First-principles data

Crystal  Symmetry  Functional  Result
Ca2RhNbO6  P21/c  r²SCAN  elastic constant (C11) 278 GPa; elastic constant (C12) 170 GPa; elastic constant (C13) 98.7 GPa; elastic constant (C22) 303 GPa; elastic constant (C23) 99.3 GPa; elastic constant (C33) 357 GPa
BiBa2Sb2  Immm  r2SCAN+rVV10  elastic constant (C44) 16.6 GPa; elastic constant (C55) 28.0 GPa; elastic constant (C66) 15.3 GPa
Ni4CuAl5  P4/mmm  r²SCAN  elastic constant (C11) 224 GPa; elastic constant (C12) 142 GPa; elastic constant (C13) 141 GPa; elastic constant (C33) 218 GPa; elastic constant (C44) 129 GPa; elastic constant (C66) 130 GPa
C10H18MgN12O6  P-1  r2SCAN+rVV10  elastic constant (C45) 6.6 GPa; elastic constant (C46) 1.4 GPa; elastic constant (C56) 2.7 GPa